Q: What does HSE06 hybrid DFT give for a v_B^× center in W3B2 (No. 127) (30-atom cell, W-rich growth conditions) (remark: doubtful: it includes the strain energy of another functional's geometry)?
A: The formation energy is 0.3 eV.

Task: estimate the PBEsol+D3 result for a neutral In vacancy in InAl2BN4 (P-42m) (32-atom cell, from the pure elements) (remark: doubtful: it includes the strain energy of another functional's geometry).
Answer: formation energy 4.5 eV

Q: What does HSE06 hybrid DFT give for a v_Sn^× center (site 3 of 3) in Sn4Ge4SSe7 (No. 6) (32 atoms per supercell, pure elements as reference) (remark: doubtful: it includes the strain energy of another functional's geometry)?
A: The formation energy is 1.6 eV.

Q: What does r2SCAN meta-GGA give for a v_Si^× center (next to 3 Ir and 1 Si) in Ir3Si7 (No. 229) (40-atom cell, Ir-rich growth conditions)?
A: The formation energy is 1.4 eV.

Q: What does r2SCAN meta-GGA give for a v_Ru^× center in RhRuTe4 (No. 14) (24 atoms per supercell, pure elements as reference)?
A: The formation energy is 0.9 eV.

Task: estimate the r2SCAN meta-GGA result for a Si_Mo^× center (6-fold site) in Mo10Si5P (No. 5) (32 atoms per supercell, pure elements as reference).
Answer: formation energy 0.8 eV

Task: estimate the HSE06 hybrid DFT result for a v_O^× center (site 5 of 6) in Zn4CdMgO6 (No. 6) (24 atoms per supercell, pure elements as reference).
Answer: formation energy 4.5 eV

Task: estimate the PET-OMat-S (machine-learned potential) result for a v_N^× center in RuMn2C6N6 (No. 162) (30 atoms per supercell, pure elements as reference).
Answer: formation energy 3.8 eV

Task: estimate the r2SCAN+SOC result for a neutral Mo-on-Rh antisite in HfZrMoRh (P4mm) (32-atom cell, from the pure elements) (remark: doubtful: it includes the strain energy of another functional's geometry).
Answer: formation energy 2.1 eV

Q: What does DFT-LDA give for a v_Si^× center (next to 4 Ge, 1 Mo, 1 Si and 4 W) in MoWGeSi3 (No. 123) (48 atoms per supercell, pure elements as reference) (remark: doubtful: it includes the strain energy of another functional's geometry)?
A: The formation energy is 2.3 eV.

Task: estimate the DFT-LDA result for a neutral Ge vacancy (10-fold site) in LaNi6Ge4 (P-6m2) (33-atom cell, from the pure elements) (remark: doubtful: it includes the strain energy of another functional's geometry).
Answer: formation energy 2.5 eV

Task: estimate the DFT-LDA result for a neutral La interstitial in LaY3As4 (Cmmm) (32-atom cell, from the pure elements) (remark: doubtful: it includes the strain energy of another functional's geometry).
Answer: formation energy 2.0 eV

Task: estimate the r2SCAN meta-GGA result for an Au_Sr^× center in Ga2Au6Sr (No. 12) (36 atoms per supercell, pure elements as reference).
Answer: formation energy 3.9 eV

Task: estimate the r2SCAN meta-GGA result for a Co_Ru^× center in CoRuMoTi3 (No. 99) (24 atoms per supercell, pure elements as reference).
Answer: formation energy 1.1 eV

Q: What does r2SCAN+SOC give for a v_Sr^× center in In2AgSr (No. 63) (32 atoms per supercell, pure elements as reference) (remark: doubtful: it includes the strain energy of another functional's geometry)?
A: The formation energy is 2.4 eV.

Task: estimate the MS0 result for a neutral Au vacancy in BaAu2AgGa (I-4m2) (25-atom cell, from the pure elements) (remark: doubtful: it includes the strain energy of another functional's geometry).
Answer: formation energy 0.8 eV